Calculated properties

| crystal | space group | system | theory | remark | result |
|---|---|---|---|---|---|
| InBiPBr | - | 2D form, under an in-plane biaxial strain of +1% | MS2 | - | ΔE vs. the undeformed cell 0.926 meV/atom; mean in-plane 2D stress (positive = tensile) 0.562 N/m |
| Hf3Al3C5 | P63/mmc | (0001) in-plane biaxial strain of +1%, no out-of-plane cell relaxation | PET-MAD-S 1.6 (machine-learned potential) | - | ΔE vs. the undeformed cell 3.949 meV/atom; average in-plane stress (σ_xx + σ_yy)/2 (tensile > 0) 5.172 GPa |
| In2GaN3 | P-3m1 | +1.5% isotropic strain within the (10-10) plane | PET-OMAD-S (machine-learned potential) | - | ΔE vs. the undeformed cell 4.941 meV/atom; average in-plane stress (σ_xx + σ_yy)/2 (tensile > 0) 4.526 GPa |
| Sn3Si | P-4m2 | uniaxial strain ∥ [110]: +1.6% | PBEsol+D3(BJ) | - | ΔE vs. the undeformed cell 1.218 meV/atom; uniaxial stress (tension positive) 0.855 GPa |
| W3MoS3Se5 | Cm | -1.6% biaxial strain in the (100) plane | GFN1-xTB (tight binding) | - | ΔE vs. the undeformed cell 6.026 meV/atom; average in-plane stress (σ_xx + σ_yy)/2 (tensile > 0) -3.403 GPa |
| HfTi3Si2Ge2 | Pm | -1.5% biaxial strain in the (001) plane | PET-OMAD-S (machine-learned potential) | - | ΔE vs. the undeformed cell 5.237 meV/atom; average in-plane stress (σ_xx + σ_yy)/2 (tensile > 0) -3.613 GPa |
| B1 cadmium(II) sulfide | - | +3% isotropic strain within the (001) plane | PBEsol | - | ΔE vs. the undeformed cell 14.42 meV/atom; average in-plane stress (σ_xx + σ_yy)/2 (tensile > 0) 3.835 GPa |
| SrZrN2 | R-3m | -1.6% isotropic strain within the (0001) plane | PBE | - | ΔE vs. the undeformed cell 8.799 meV/atom; average in-plane stress (σ_xx + σ_yy)/2 (tensile > 0) -6.036 GPa |
| GaSbBr6 | - | 2D form, under an in-plane biaxial strain of +6% | PBE | - | ΔE vs. the undeformed cell 26.59 meV/atom; mean in-plane 2D stress (positive = tensile) 1.314 N/m |
| W2Mo2S7Te | P3m1 | +0.75% isotropic strain within the (0001) plane | PET-OMAD-S+D3(BJ) (machine-learned potential) | - | ΔE vs. the undeformed cell 1.659 meV/atom; average in-plane stress (σ_xx + σ_yy)/2 (tensile > 0) 2.063 GPa |
| CdZn2S2Se | I-4m2 | uniaxial ε_[100] = +2%, ε_⊥ = 0 | PBEsol | - | ΔE vs. the undeformed cell 2.574 meV/atom; uniaxial stress (tension positive) 2.104 GPa |
| zirconium titanate (ZrTiO4) | I-4m2 | -0.8% isotropic strain within the (001) plane | PBE | - | ΔE vs. the undeformed cell 1.373 meV/atom; average in-plane stress (σ_xx + σ_yy)/2 (tensile > 0) -1.960 GPa |
| BiSb3SeTe5 | Cm | -3% biaxial strain in the (001) plane | rev-vdW-DF2 | doubtful: it relaxed to a cell whose proportions differ from the given one's by over 8% | ΔE vs. the undeformed cell 13.23 meV/atom; average in-plane stress (σ_xx + σ_yy)/2 (tensile > 0) -2.258 GPa |
| WMo2 | P-3m1 | uniaxial strain ∥ [0001]: -2.4% | EAM (force field) | - | ΔE vs. the undeformed cell 10.37 meV/atom; uniaxial stress (tension positive) -9.021 GPa |
| vacancy-ordered double perovskite cesium hexachlorotellurate | Fm-3m | uniaxial strain ∥ [110]: -0.8% | PET-MAD-S 1.6 (machine-learned potential) | - | ΔE vs. the undeformed cell 0.134 meV/atom; uniaxial stress (tension positive) -0.153 GPa |
| Hf2NbCr2N5 | R3m | -3% isotropic strain within the (0001) plane | MACE-MPA-0 (machine-learned potential) | - | ΔE vs. the undeformed cell 24.12 meV/atom; average in-plane stress (σ_xx + σ_yy)/2 (tensile > 0) -12.63 GPa |
| W3GeSi5 | Cm | uniaxial strain ∥ [010]: -1.5% | PBEsol | - | ΔE vs. the undeformed cell 4.544 meV/atom; uniaxial stress (tension positive) -7.157 GPa |
| NbW2Mo | Pm | uniaxial strain ∥ [100]: +1.5% | PET-MAD-S 1.6 (machine-learned potential) | - | ΔE vs. the undeformed cell 2.580 meV/atom; uniaxial stress (tension positive) 3.285 GPa |
| C14 Laves phase TiFe2 | P63/mmc | uniaxial strain ∥ [11-20]: +3% | PBEsol | doubtful | ΔE vs. the undeformed cell 7.100 meV/atom |
| FeSb3 | Im-3 | -2.4% uniaxial strain along [111] | MACE-MPA-0 (machine-learned potential) | - | ΔE vs. the undeformed cell 4.073 meV/atom; uniaxial stress (tension positive) -2.169 GPa |
| LuTiO3Cl | C2/m | -1.6% isotropic strain within the (010) plane | PET-MAD-S 1.6 (machine-learned potential) | - | ΔE vs. the undeformed cell 3.676 meV/atom; average in-plane stress (σ_xx + σ_yy)/2 (tensile > 0) -2.594 GPa |
| ZnSnN2 | R3m | +0.75% biaxial strain in the (11-20) plane | SevenNet-0 (machine-learned potential) | - | ΔE vs. the undeformed cell 1.207 meV/atom; average in-plane stress (σ_xx + σ_yy)/2 (tensile > 0) 1.817 GPa |
| Cs4GaNbBr12 | R-3m | uniaxial strain ∥ [1-100]: +0.5% | PBE | - | ΔE vs. the undeformed cell 0.014 meV/atom; uniaxial stress (tension positive) 0.044 GPa |
| Mo6Al7 | R-3m | uniaxial ε_[11-20] = +1.6%, ε_⊥ = 0 | EAM (force field) | - | ΔE vs. the undeformed cell 3.434 meV/atom; uniaxial stress (tension positive) 4.213 GPa |